{"compound": "NiCo2Si6", "space_group": "P-3m1, #164", "system": "biaxially strained by -1.5% in the (0001) plane", "method": "DFT-PBEsol", "volume [Å³ per atom]": 12.4}